Be3Ba3AsP2H3 (R3)
functional: HSE06 hybrid DFT
calculated E_gap: 2.10 eV

ordered In0.4Ga0.6P0.4Sb0.6 (R3m)
functional: r2SCAN meta-GGA
lowest optical phonon frequency at Γ (imaginary shown as negative): 31.37 cm^-1
orientation-averaged phonon thermal conductivity at 300 K: 10.48 W/mK
in-plane (⊥ c) lattice thermal conductivity at 300 K: 12.32 W/mK
average κL at 300 K (isotopically pure): 10.60 W/mK

TlKS (P3m1), cell parameters taken from RbTlS
functional: DD-r²SCANH
calculated minimum direct energy gap: 2.783 eV

ordered MgSn2TeS0.5Se1.5 (Cm)
functional: GGA-PBEsol
K0: 51 GPa

Cu2Pt3Sr (P6/mmm)
functional: HSE06 hybrid DFT
remark: doubtful
density of electronic states g(E) within roughly 0.2 eV on either side of the Fermi level: 0.235 states/eV per atom

IrRu5W2 (Amm2)
functional: SOGGA
density of electronic states g(E) within roughly 0.2 eV on either side of the Fermi level: 0.860 states/eV per atom

CrTaC (P3m1)
functional: PET-OMat-S (machine-learned potential)
lowest optical phonon frequency at Γ (imaginary shown as negative): 169.6 cm^-1

ordered Sn0.1Ge0.3Si0.6 (Imm2)
functional: r2SCAN meta-GGA
lowest optical phonon frequency at Γ (imaginary shown as negative): 58.77 cm^-1